{"formula": "Th-Ni compound ThNi", "sg": "Pnma, no. 62", "xc": "r2SCAN", "formation enthalpy [eV per atom]": -0.39}
{"formula": "Sc-Ni-Ga compound ScNiGa5", "sg": "P4/mmm, no. 123", "xc": "r2SCAN", "formation enthalpy [eV per atom]": -0.47}
{"formula": "silver metagermanate (Ag2GeO3)", "sg": "P2_12_12_1, no. 19", "xc": "r²SCAN+rVV10", "formation enthalpy [eV per atom]": -0.99}
{"formula": "barium selenite (BaSeO3)", "sg": "P2_1/m, no. 11", "observed": "formation enthalpy -1036.7 kJ/mol, or -2.1489 eV/atom (powder, 298 K, solution calorimetry)", "xc": "r2SCAN", "formation enthalpy [eV per atom]": -2.06}
{"formula": "lanthanum silver gold oxide La8Ag7AuO16", "sg": "P-1, no. 2", "xc": "r²SCANh", "formation enthalpy [eV per atom]": -2.39}
{"formula": "indium gallium aluminum oxide In17GaAl6O36", "sg": "P1, no. 1", "xc": "r2SCAN", "formation enthalpy [eV per atom]": -2.20}
{"formula": "HfPtGe", "sg": "Pnma", "xc": "r2SCAN", "formation enthalpy [eV per atom]": -0.96}
{"formula": "La4Ge5Si2", "sg": "P2/m, no. 10", "xc": "r2SCAN", "formation enthalpy [eV per atom]": -0.79}
{"formula": "Ga8Zr32BN24", "sg": "P-6m2, no. 187", "case": "spin polarisation off", "xc": "r2SCAN", "formation enthalpy [eV per atom]": -1.56}
{"formula": "strontium fluoride Sr2F5", "sg": "C2/m, no. 12", "xc": "r2SCAN", "formation enthalpy [eV per atom]": -3.61}
{"formula": "barium tin oxide Ba3Sn13O16", "sg": "P-6, no. 174", "case": "spin polarisation off", "xc": "r²SCANh", "formation enthalpy [eV per atom]": -1.67}
{"formula": "lutetium bismuth oxide LuBiO4", "sg": "P4/nbm, no. 125", "xc": "HSE06", "formation enthalpy [eV per atom]": -1.97}
{"formula": "iron vanadium oxide FeV2O6", "sg": "C2/c, no. 15", "observed": "FeV2O6 (phase not stated): formation enthalpy -1899 kJ/mol (298 K)", "xc": "r²SCAN+U", "formation enthalpy [eV per atom]": -2.19}
{"formula": "Sr2Pd6Ge", "sg": "C2/m", "xc": "revTPSS", "formation enthalpy [eV per atom]": -0.52}
{"formula": "Sb3AsS6", "sg": "Pmc2_1, no. 26", "xc": "r²SCAN+D4", "formation enthalpy [eV per atom]": -0.26}
{"formula": "Sr-Mg-Al compound Sr2MgAl3", "sg": "Cm, no. 8", "xc": "r2SCAN", "formation enthalpy [eV per atom]": -0.23}
{"formula": "NiGeAs", "sg": "Pmn2_1, no. 31", "xc": "r2SCAN", "formation enthalpy [eV per atom]": -0.19}
{"formula": "indium tin chloride InSnCl3", "sg": "R-3, no. 148", "xc": "vdW-DF-cx", "formation enthalpy [eV per atom]": -1.03}
{"formula": "YCu4Au8", "sg": "I4/mmm", "xc": "r2SCAN", "formation enthalpy [eV per atom]": -0.28}
{"formula": "strontium titanium oxide Sr3Ti2O6", "sg": "I4/mmm, no. 139", "xc": "r2SCAN", "formation enthalpy [eV per atom]": -3.15}
{"formula": "ordered Sr0.75Ca0.25S", "sg": "Cmmm, no. 65", "xc": "r²SCAN+rVV10", "formation enthalpy [eV per atom]": -2.47}
{"formula": "In2SiTe6", "sg": "C2/c, no. 15", "xc": "r2SCAN", "formation enthalpy [eV per atom]": -0.20}
{"formula": "hafnium titanium nitride HfTi4N6", "sg": "Cmcm, no. 63", "xc": "LDA", "formation enthalpy [eV per atom]": -1.98}
{"formula": "Li2CuCo2O6", "sg": "C2/m", "xc": "r²SCAN+U", "formation enthalpy [eV per atom]": -1.30}
{"formula": "C40 tantalum disilicide", "observed": "formation enthalpy -27.9 kcal/mol (298 K)", "xc": "r2SCAN", "formation enthalpy [eV per atom]": -0.45}
{"formula": "hafnium vanadium oxide HfVO4", "sg": "P2/c, no. 13", "xc": "HSE06", "formation enthalpy [eV per atom]": -3.10}
{"formula": "delta-AuSn", "sg": "P63/mmc", "observed": "formation enthalpy -30.5 kJ/mol (hexagonal, 298 K)", "xc": "r²SCAN+rVV10", "formation enthalpy [eV per atom]": -0.14}
{"formula": "CoSn3Ge8Te12", "sg": "P1, no. 1", "xc": "r²SCAN+rVV10", "formation enthalpy [eV per atom]": -0.05}
{"formula": "Pd-Ga compound Pd3Ga", "sg": "Pm-3m, no. 221", "xc": "r2SCAN", "formation enthalpy [eV per atom]": -0.45}
{"formula": "AlGeSe", "sg": "R-3m", "xc": "r2SCAN", "formation enthalpy [eV per atom]": -0.59}
{"formula": "Zr4SiN2", "sg": "Cmcm", "xc": "PBEsol", "formation enthalpy [eV per atom]": -1.43}
{"formula": "Sr2MgGe2O7", "sg": "P-42_1m, no. 113", "xc": "HSE06", "formation enthalpy [eV per atom]": -2.47}